Computed values

When polar orthorhombic (Pca21) HfO2 with Sr on 3.12% of the cation sites and compensating vacancies on 1.56% of the O sites ((111) film at +2% biaxial strain, one quasi-random Hf31SrO63 cell) is calculated with r2SCAN+rVV10, the mean Bader charge on Sr atoms is 1.59 e, the mean Bader charge on Hf atoms is 2.73 e and the mean Bader charge on O atoms is -1.37 e.

We ran r2SCAN+rVV10 on polar orthorhombic (Pca21) Hf0.5Zr0.5O2 with Sr on 6.25% of the cation sites and compensating vacancies on 3.12% of the O sites ((111) film at -2% biaxial strain, one quasi-random Hf15Zr15Sr2O62 cell) and found that its mean Bader charge on Sr atoms is 1.60 e, its mean Bader charge on Hf atoms is 2.72 e, its mean Bader charge on Zr atoms is 2.67 e and its mean Bader charge on O atoms is -1.36 e.

We ran r2SCAN+rVV10 on antipolar orthorhombic (Pbca) HfO2 with Sr on 9.38% of the cation sites and compensating vacancies on 4.69% of the O sites (stress-free, one quasi-random Hf29Sr3O61 cell) and found that its mean Bader charge on Sr atoms is 1.60 e, its mean Bader charge on Hf atoms is 2.71 e and its mean Bader charge on O atoms is -1.37 e.

When Sr-doped antipolar orthorhombic Pbca ZrO2 with 3.12% Sr on the cation sites and 1.56% charge-compensating O vacancies on the O sites (clamped to the polar phase's (111) plane at +1% biaxial strain, in its own lowest orientation, one quasi-random Zr31SrO63 cell) is calculated with r2SCAN+rVV10, the mean Bader charge on Sr atoms is 1.60 e, the mean Bader charge on Zr atoms is 2.69 e and the mean Bader charge on O atoms is -1.35 e.

When the P21/c monoclinic phase of ZrO2 with Sr dopants at 9.38% of cation sites and charge-neutralizing O vacancies at 4.69% of sites (stress-free, one quasi-random Zr29Sr3O61 cell) is calculated with r2SCAN+rVV10, the mean Bader charge on Sr atoms is 1.59 e, the mean Bader charge on Zr atoms is 2.67 e and the mean Bader charge on O atoms is -1.35 e.

When Hf0.5Zr0.5O2 in the tetragonal P42/nmc structure with Sr replacing 3.12% of the cations, charge-balanced by vacancies on 1.56% of the O sites (clamped to the polar phase's (111) plane at +2% biaxial strain, in its own lowest orientation, one quasi-random Zr16Hf15SrO63 cell) is calculated with r2SCAN+rVV10 (remark: the tetragonal cell is distorted, and is tetragonal only on average), the mean Bader charge on Sr atoms is 1.60 e, the mean Bader charge on Hf atoms is 2.73 e, the mean Bader charge on Zr atoms is 2.69 e and the mean Bader charge on O atoms is -1.36 e.

When HfO2 in the tetragonal P42/nmc structure with Sr replacing 3.12% of the cations, charge-balanced by vacancies on 1.56% of the O sites (stress-free, one quasi-random Hf31SrO63 cell) is calculated with r2SCAN+rVV10 (remark: the tetragonal cell is distorted, and is tetragonal only on average), the mean Bader charge on Sr atoms is 1.60 e, the mean Bader charge on Hf atoms is 2.73 e and the mean Bader charge on O atoms is -1.37 e.

We ran r2SCAN+rVV10 on antipolar orthorhombic (Pbca) HfO2 with Sr on 6.25% of the cation sites and compensating vacancies on 3.12% of the O sites, with the dopants filling adjacent cation planes in turn, normal to the polar phase's b axis (stress-free, Hf30Sr2O62 cell) and found that its mean Bader charge on Sr atoms is 1.60 e, its mean Bader charge on Hf atoms is 2.72 e and its mean Bader charge on O atoms is -1.37 e.